DFT results

| crystal | symmetry | case | theory | remark | result |
|---|---|---|---|---|---|
| Cu6Al | No. 166 | (0001) facet, film 14.3 angstroms in thickness | GGA-PBEsol | - | N(E) within ~0.2 eV of EF 0.344 states/eV per atom |
| Ca4SmB3O10 | No. 8 | La_{Ca} (site 1 of 2), 1-in-8 replacement | GGA-PBEsol | - | lattice parameter a 8.149 Å; b-axis length 16.05 Å; unit-cell edge length c 3.589 Å; ⟨d⟩ from the doped site to its 6 NNs 2.408 Å; relative variation of the volume per atom 3.063 % |
| NbPd12Sn3 | No. 123 | Sb_{Sn} (site 2 of 2), 1-in-6 replacement | PET-OMat-S (machine-learned potential) | - | substitutional energy 0.60 eV |
| SrCuMnSe3 | No. 63 | - | GGA-PBEsol | without LO-TO splitting | ω_max(Γ) 212 cm⁻¹ |
| Ti4C2SbP | No. 187 | (11-20) facet, film 7.9 angstroms in thickness | r²SCAN+SOC | doubtful: it includes the strain energy of another functional's geometry | surface energy σ 1.96 J/m² |
| HfS2Cl2 | - | I_{Cl} in a sheet, 1-in-12 replacement | WC | - | computed largest energy gap near the Fermi level 1.706 eV; computed energy gap between occupied and unoccupied states 1.706 eV |
| Co8Au | I4/mmm | - | r²SCAN | - | bulk modulus K 202 GPa |
| Ca3PdGa3Ge2 | No. 157 | Sn_{Ge}, 1-in-6 replacement | LDA | - | N(E) within ~0.4 eV of EF 0.369 states/eV per atom |
| Ni4Cu3Al7 | Amm2 | - | MACE-MPA-0 (machine-learned potential) | - | G_VRH 49.33 GPa; polycrystalline Young's modulus (Hill) 133.7 GPa; VRH Poisson's ratio 0.355 |
| TaCo4Al5 | No. 123 | (101) facet, film 11.1 angstroms in thickness | r²SCAN-L | - | N(E) within ~0.2 eV of EF 0.640 states/eV per atom |
| Tl2SeBr6 | I4/m | - | GGA-PBEsol | - | ΔHf -0.62 eV atom⁻¹ |
| BaSrLa8Mg2 | I4/mmm | - | r²SCAN | - | ΔHf 0.02 eV atom⁻¹ |